Within ωB97M-V/SMD//B3LYP-D4, the aqueous oxidation of the Ga-As bond of Ga(OH)2(H2O)-AsH2 (a cluster model of GaAs) by HO2⁻ (3 further explicit waters, etchant at 1 mol/L, multistep oxidation) (remark: this method missed its lab check; probably too high, as this functional overestimates saddles with a long O-O bond; the metal has fewer neighbors than in many solids, so may react far more easily than its film; the metal may hold too few waters; ωB97M-V's barriers on metals are below measured ones) is found to have a Δ‡G at 25 °C (greatest increase from the reactants or any preceding local minimum, counting those off the path) of 103.0 kJ/mol. Within rev-vdW-DF2, H atom on Ni-terminated δ-Ni2Si(100) with axes b < a < c and a precoverage of 19.1 Si atoms nm⁻² (lateral cell area: 1.05 nm²) (remark: the surface itself rearranges; the layer rearranges into a lower form than its reference; an adsorbed state may be short-lived) is found to have a shortest H–Si bond length between adsorbate and surface of 1.50 Å. The F_N-Mn_Ga complex in GaN (charge +1, spin 5/2, about Cs symmetry, nucleus: Ga with 4 N at 1.90 to 1.97 Å, 3.2 Å from the atom with the most spin, mean of 2 alike) was studied in PBEsol on HSE06 geometries, where its site spin magnetisation (Voronoi-cell integration) equals 0.016 electrons. Within r2SCAN, an O atom (bonded to 1 In and 3 Zn; 3.15 Å from the defect) at an O vacancy with one H 2.6 Å away (charge +1; as H on metal; the missing O was bonded to 1 In and 3 Zn; the metals nearest to the vacant site are Zn at 2.4 Å, Zn at 2.6 Å, Zn at 2.7 Å, In at 2.9 Å and Zn at 3.1 Å) in amorphous indium zinc oxide with an atomic In:Zn ratio of 1:5 (remark: not checked against measurements; a learned potential made the glass; includes a lasting rearrangement of the glass; without the cell's charged background, about 0.2 eV higher per unit of positive charge; with the core hole its sign may differ) is found to have an initial-state O 1s core-level binding energy shift relative to the O average in the defect-free film of 0.11 eV and an O 1s binding energy shift without final-state effects, relative to the same atom in the absence of the defect of 0.50 eV. Within HSE06, near-interface N vacancy in SiO2/GaN(1-100) (4.4 Å deep in GaN, measured from interface 1, 4-fold coordinated by Ga) (remark: one site in one model; a metastable level; this method missed its lab check) is found to have a (+2/+1) charge transition level above the a-SiO2 VBM of 1.27 eV and a trap depth below the conduction band of amorphous SiO2, +2/+1 transition of 6.20 eV. Within PBEsol on r²SCAN+rVV10 geometries, a short-circuited metal-insulator-metal stack (metal: Pt(111), insulator: wurtzite Al0.67Sc0.33N(0001)) (8 cation planes thick, ordered alloy (minority cations in zigzag chains), epitaxially strained fcc Pt, ideally abrupt interfaces, single polar domain, Ti as the top electrode's first atomic plane, P up, toward the top interface) (remark: not checked against measurements; an electrode reconstructed) is found to have a normal component of the electric field within the film (negative if directed against the polarisation) of -4.6 MV/cm. the aqueous reaction Br2 + Si2H6 → SiH3Br + SiH3Br (1 molar in pure water, molecules treated as undissociated, explicit solvent omitted) was studied in ωB97M-V/SMD//B3LYP-D4 (remark: checked against only a few measurements), where its reaction free energy at 25 °C equals -277.2 kJ/mol and its ΔE_elec of reaction equals -278.7 kJ/mol. Within RPBE, a 6-atom cobalt nucleus on the clean RuAl(110) surface (most stable cluster geometry obtained, surface reaction not included) (remark: the same calculation in r2SCAN+rVV10 missed its lab check; a larger cell may hold a lower, longer shape) is found to have a dissociation energy into adsorbed 4-atom and 2-atom clusters of 0.90 eV. H_i near HfO2/Ga-terminated GaAs(001) (4.4 Å into the amorphous HfO2 from interface 2, the lower cation-terminated (001) face of GaAs against HfO2, bonded to 1 O at charge +1, bonded to 2 Hf at charge -1) was studied in HSE06 (remark: one site in one model), where its total spin moment in charge state +1 equals 0.00 μB, its minimum bond length at the H atom (H–O bond), charge state +1 equals 0.967 Å and its partial charge of the hydrogen atom from intrinsic atomic orbitals, charge state +1 equals 0.38 e. the vapor-phase conversion of AlH(CH3)Cl and BH3 into AlH2Cl and BH2CH3 by exchange of ligands was studied in ωB97X-D3(BJ), where its Δ_rS(298 K, 1 bar) equals 4.4 J/(mol K) and its ΣZPE(products) − ΣZPE(reactants) equals 1.3 kJ/mol. The Hf_In-V_In complex in InP (in the most stable geometry along its diffusion pathway) was studied in PBEsol (remark: the same calculation in r2SCAN missed its lab check), where its relaxation volume in charge state -2 with the Fermi level at the valence band maximum equals -26.1 Å^3 and its defect relaxation volume in charge state -2 at E_F = E_CBM equals -51.8 Å^3. Within rev-vdW-DF2, the band of the bend of OH bonded to three Al (the lower in wavenumber of 2 such; 4 modes per cell) at the reacting site before the step O-H* + HfCl4 → O-HfCl3* + HCl on hydroxylated α-Al2O3(1-102) (4.1 terminal OH/nm², 4.1 bridging OH/nm²) (A_cell = 1.2 nm²) (remark: such values missed their lab check in r2SCAN+rVV10) is found to have an intensity-weighted band centre (harmonic) of 1087 cm⁻¹. (110) cleavage of TiSrO3 in Pm-3m (cubic perovskite, a cut that splits one atomic plane's atoms between the two sides, O outermost on both sides) was studied in r2SCAN (remark: in r2SCAN the structure is unstable, or nearly so, even before it's strained; this cut was chosen for its relaxed work, and a flat one may break fewer bonds; on a k-mesh that may miss the band edges), where its calculated bandgap at a rigid opening displacement of 0.15 Å equals 2.18 eV, its calculated bandgap at a rigid opening displacement of 0.3 Å equals 1.96 eV, its calculated bandgap at a rigid opening displacement of 0.45 Å equals 1.75 eV, its calculated bandgap at a rigid opening displacement of 0.55 Å equals 1.66 eV, its calculated bandgap at a rigid opening displacement of 0.6 Å equals 1.63 eV and its calculated bandgap at a rigid opening displacement of 0.8 Å equals 1.58 eV. Within transition-state theory on RPBE//r²SCAN+rVV10, the reaction Sn-O-H* + GaMe3 → Sn-O-GaMe2* + CH4 (next cycle's ligand exchange; following O-H* + SnCl4 → O-SnCl3* + HCl and then O-SnCl3* + H2O → O-SnCl2(OH)* + HCl and then O-SnCl2(OH)* + H2O → O-SnCl(OH)2* + HCl and then O-SnCl(OH)2* + H2O → O-Sn(OH)3* + HCl; the grafted Sn is bonded to one O and one OH of the surface) on α-cristobalite SiO2(101) with 4.9 single silanols per nm² (1.63 nm² cell) (remark: r2SCAN+rVV10 missed its lab check on barriers; the starting surface has a lower form) is found to have a log10(r/s⁻¹) per free site from the gas at 1 Torr and 100 °C of -6.8, a log10(r/s⁻¹) per free site from the gas at 1 Torr and 200 °C of -5.3, a log10(r/s⁻¹) per free site from the gas at 1 Torr and 300 °C of -4.3 and a log10(r/s⁻¹) per free site from the gas at 1 Torr and 400 °C of -3.5. Within LAK on r²SCAN geometries, an O atom (bonded to 3 In; 3.90 Å from the defect) at an O vacancy holding two H (charge 0; as two H on metals; the missing O was bonded to 3 In and 1 Zn; nearest metals In at 2.0 Å, In at 2.1 Å, In at 2.4 Å, Zn at 2.7 Å and In at 3.3 Å) in amorphous indium zinc oxide with an atomic In:Zn ratio of 2:1 (remark: such values missed their lab check; a learned potential made the glass) is found to have a ¹⁷O quadrupolar coupling constant C_Q of 3.29 MHz. Within HSE06 on r²SCAN geometries, an O atom (bonded to 3 Ga; 2.36 Å from the defect) at an O vacancy holding two H (charge +2; as one H on metal and a hydroxyl; the missing O was bonded to 3 Ga and 1 Zn; nearest metals Ga at 1.8 Å, Ga at 2.0 Å, Ga at 2.4 Å, Zn at 2.7 Å and Ga at 3.5 Å) in a-InGaZnO (In:Ga:Zn = 1:4:1) (remark: such values missed their lab check; a learned potential made the glass) is found to have a ¹⁷O quadrupolar coupling constant C_Q of 6.57 MHz. the gas-phase ligand exchange Ta(N(CH3)2)5 + AlH(CH3)2 → TaH(N(CH3)2)4 + Al(N(CH3)2)(CH3)2 was studied in PW6B95-D3(BJ)//ωB97X-D3(BJ) (remark: not checked against measurements), where its enthalpy change of the reaction at 298 K equals -25.7 kJ/mol. Within PW6B95-D3(BJ)//ωB97X-D3(BJ), the gas-phase reaction Ti(CH3CH(CH3)O)4 + CH3OH → Ti(CH3CH(CH3)O)3(CH3O) + CH3CH(CH3)OH (remark: the same calculation in ωB97M-V missed its lab check on transition metals' reaction enthalpies) is found to have an enthalpy change of the reaction at 298 K of 4.8 kJ/mol. The recoil ejection of WF2 from the surface of initially bare W(110), then modified (added F: 7.1 per nm²) (kick along the outward normal to the group WF2 as a whole with ligands that it shared with its neighbours, which has 10 W-W and 3 F-W bonds to the surface and whose W lies 1.55 Å below the highest atom, 0.85 nm² cell at 0 K) was studied in r²SCAN+rVV10 on r²SCAN geometries (remark: the same calculation in r2SCAN missed its lab check on differences between elements' cohesive energies), where its energy cost of removing a neutral WF2 group with both fragment and surface held rigid equals 13.13 eV. The reaction SnCl4(g) + H* → SnCl3* + HCl(g) (exchange with a surface group; the two bonds swap partners) at a surface Sn atom next to Ge on hydrogen-passivated germanium (001) surface with 2×1 periodicity (lateral cell area of 2.56 nm²) was studied in r²SCAN+rVV10 (remark: not checked against measurements), where its E_ads before reaction (negative = bound) equals -0.44 eV, its E(separated products) − E(separated reactants) equals -0.67 eV, its reaction energy to the adsorbed product state, referenced to the separated reactants, before desorption equals -0.86 eV and its product desorption energy equals 0.19 eV. Within HSE06 on r²SCAN geometries, 3.0×10²¹ cm⁻³ V-doped SiC (polytype 4H, P63mc, Si-site dopant fraction 6.25%) (periodic array of neutral dopants, site beside 4 C (quasi-cubic), at the undoped r2SCAN lattice, no spin-orbit coupling) (remark: not checked against measurements) is found to have a dopant-induced energy shift of the lowest level arising from conduction-band-edge splitting in the majority-spin channel of -0.155 eV, a spectral weight of the lowest majority-spin level of the split conduction band minimum of 50 %, a doping-induced conduction band edge shift ΔE_c for the second split level from the bottom (majority spin) of 0.072 eV and a spectral weight of the second-lowest level into which the conduction band edge splits, majority spin of 32 %. Within HISS, (V_O + F) near the interface of amorphous Al2O3 with overlying orthorhombic Hf0.5Zr0.5O2(100) (0.0 Å into the a-Al2O3 from interface 1) (remark: one site in one model; a lower structure may be missing; not checked against measurements) is found to have a passivation reaction energy (negative if exothermic) exchanging atoms with F2 molecules, Fermi level at mid-gap of orthorhombic Hf0.5Zr0.5O2 of -4.51 eV and a passivation reaction energy (negative if exothermic) from HF, releasing 1/2 H2 (Fermi level at mid-gap of orthorhombic Hf0.5Zr0.5O2) of -1.47 eV. aqueous [Te(C4H4O6)(OH)2] (seesaw, singlet, ligand bound by 1 alcohol O and 1 carboxyl O, protonated at alcohol O and carboxyl O; ligand, in any protonation state: L-tartrate) was studied in B3LYP-D4/C-PCM with no outer waters, where its largest harmonic vibrational wave number ν̃ equals 3723 cm⁻¹. A Zn atom (with a share of the trapped electrons; neighbours O at 1.94, 1.99 and 2.01 Å; nearest metal In at 2.61 Å; 2.53 Å from the defect) at an O vacancy holding one H (charge -1; as H on metal; the missing O was bonded to 1 Ga and 2 Zn; nearest metals Ga at 1.8 Å, Zn at 1.9 Å, Zn at 2.5 Å, Ga at 2.9 Å and Zn at 3.4 Å) in a-InGaZnO (In:Ga:Zn = 1:3:6) was studied in r²SCAN ΔSCF (remark: not checked against measurements; a learned potential made the glass; it may ionize in a larger cell; metals trap two of the electrons, and in HSE06 such forms are almost never as stable as charge +1; without the cell's charged background, about 0.2 eV higher per unit of positive charge), where its core-electron binding energy shift ΔCEBE of Zn 2p from the Zn mean in the defect-free film equals -0.21 eV. The Hf_Zr-Nb_Zr complex in m-ZrO2 (charge -1, spin 1, about C1 symmetry, nucleus: Nb with 7 O at 2.11 to 2.28 Å, part of the defect and with the most spin) was studied in HSE06, where its site spin magnetisation (Voronoi-cell integration) equals 1.470 electrons, its integrated s spin density inside the atomic PAW sphere equals 0.009 electrons, its spin-up minus spin-down p occupation in the atom's PAW sphere equals 0.013 electrons and its d-orbital spin population in the atom's PAW sphere equals 1.402 electrons. An In atom (bonded to 6 O; 2.37 Å from the defect) at an O vacancy (charge +2; the missing O was bonded to 4 In; nearest metals In at 2.4 Å, In at 2.4 Å, In at 2.4 Å, In at 2.5 Å and In at 3.1 Å) in amorphous form of In2O3 was studied in r2SCAN (remark: not checked against measurements; a learned potential made the glass; without the cell's charged background, about 0.2 eV higher per unit of positive charge; with the core hole its sign may differ), where its initial-state In 1s core-level binding energy shift relative to the In average in the defect-free film equals -0.03 eV and its In 1s binding energy shift without final-state effects, relative to the same atom in the absence of the defect equals 0.09 eV. Mg/Zr co-substituted wurtzite-type AlN with cation fractions x_Mg = 25% and x_Zr = 25% and the dopants segregated into completely filled [0001] columns (no applied stress, Al24Mg12Zr12N48 supercell, polarity inversion in 48 f.u. via the lowest-energy unconstrained route found) was studied in PBEsol (remark: not checked against measurements), where its polarization switching barrier equals 34.6 meV per formula unit. Within TASK, interstitial H at the interfaces of SiO2 on both polar surfaces of Al0.25Ga0.75N (2.4 Å into the amorphous SiO2 from interface 1, the metal face, (0001), of Al0.25Ga0.75N against SiO2, bonded to 1 O at charge +1, bonded to 1 Al + 1 Si at charge -1) (remark: one site in one model; its depth differs with its charge; the same calculation in HSE06 missed its lab check) is found to have an ε(+1/-1) − E_VBM, Al0.25Ga0.75N of 2.10 eV. Within r2SCAN, a Cd_i center in CoSi2 in Fm-3m (remark: not checked against measurements; it pushes an atom of Co off its site) is found to have a heat of solution of Cd from bulk cadmium of 3.34 eV. thermal ALD of TaN on N-terminated ε-TaN(10-11) from Ta(N(CH3)2)5, then (CH3)3CNH2 (doses: 10 Pa for 2 s then 100 Pa for 10 s, with 5 s purges) was studied in a mean-field microkinetic model on rev-vdW-DF2 (worse than guessing on published processes) (remark: this model missed its lab check; the model lacks some of a nitride's states, so a lack of growth may be false; the model has no sink for the precursor's carbon, so any that stays limits growth; no growth of TaN, with solid C favoured; that may be false, as this functional puts deposition too far uphill), where its net N atom uptake per ALD cycle at 400 °C equals 0.00 atoms/nm² and its net Ta atom uptake per ALD cycle at 400 °C equals 0.00 atoms/nm². Within PBEsol on r²SCAN geometries, an extra Sn atom in hydrogenated amorphous silicon carbide (SiC:H) with 42% H (charge state 0, ground-state site in each structural model, averaged over models) (remark: not checked against measurements; the glass is a bond-switching model) is found to have an insertion energy relative to bulk Sn of 1.71 eV and a dissolution energy with respect to a free Sn atom of -1.86 eV. Within r²SCAN on HSE06 geometries, a Cl_Si center in Si (charge 0, spin 1/2, about C1 symmetry, nucleus: Si with 3 Si at 2.30 to 2.31 Å, 4.35 Å from the atom with the most spin) (remark: may be spin-contaminated; rough, as it's sensitive to the k-mesh; the isotropic part lacks core polarization) is found to have a Si-29 contact hyperfine constant of -200 MHz and a ²⁹Si dipolar hyperfine coupling T (A∥ = a_iso + 2T) of -50.3 MHz.